Calculated properties

With r2SCAN meta-GGA, we obtain for Y3Ni4Si4 [Immm] an intensity reflection coefficient at 450 nm of 34 %, an intensity reflection coefficient at 550 nm of 48 %, an intensity reflection coefficient at 633 nm of 52 % and an intensity reflection coefficient at 650 nm of 52 %.
With r2SCAN+rVV10, we obtain for Bi4PtIr [P2/m] an intensity reflection coefficient at 450 nm of 61 %, an intensity reflection coefficient at 550 nm of 62 %, an intensity reflection coefficient at 633 nm of 60 % and an intensity reflection coefficient at 650 nm of 61 %.
With r2SCAN meta-GGA, we obtain for Ta3MgS6 [P6322] an intensity reflection coefficient at 450 nm of 37 %, an intensity reflection coefficient at 550 nm of 31 %, an intensity reflection coefficient at 633 nm of 30 % and an intensity reflection coefficient at 650 nm of 29 %.
Calculations on BiZr6Sb [Pm-3] with r2SCAN meta-GGA yield an intensity reflection coefficient at 450 nm of 46 %, an intensity reflection coefficient at 550 nm of 57 %, an intensity reflection coefficient at 633 nm of 57 % and an intensity reflection coefficient at 650 nm of 57 %.
Calculations on CuRh2Mg4 [R-3m] with r2SCAN meta-GGA yield an intensity reflection coefficient at 450 nm of 58 %, an intensity reflection coefficient at 550 nm of 63 %, an intensity reflection coefficient at 633 nm of 66 % and an intensity reflection coefficient at 650 nm of 66 %.
With r2SCAN meta-GGA, we obtain for Os2YbSi2 [I4/mmm] an intensity reflection coefficient at 450 nm of 35 %, an intensity reflection coefficient at 550 nm of 37 %, an intensity reflection coefficient at 633 nm of 44 % and an intensity reflection coefficient at 650 nm of 44 %.
With r2SCAN meta-GGA, we obtain for GaCu3Y3 [C2/m] an intensity reflection coefficient at 450 nm of 40 %, an intensity reflection coefficient at 550 nm of 59 %, an intensity reflection coefficient at 633 nm of 63 % and an intensity reflection coefficient at 650 nm of 64 %.
Calculations on PtNi4Fe [Cmmm] with r2SCAN meta-GGA yield an intensity reflection coefficient at 450 nm of 65 %, an intensity reflection coefficient at 550 nm of 67 %, an intensity reflection coefficient at 633 nm of 67 % and an intensity reflection coefficient at 650 nm of 67 %.